DFT results

At the r2SCAN on HSE06 geometries level, Re on Al's site in α-Al2O3 in R-3c (charge +1, spin 3/2, about C3 symmetry, nucleus: Al with 6 O at 1.85 to 1.97 Å, 3.3 Å from the atom with the most spin, mean of 3 alike) shows a quadrupole coupling eQVzz/h of ²⁷Al of 1.69 MHz and a net spin on the atom (in its Voronoi cell) of 0.005 electrons.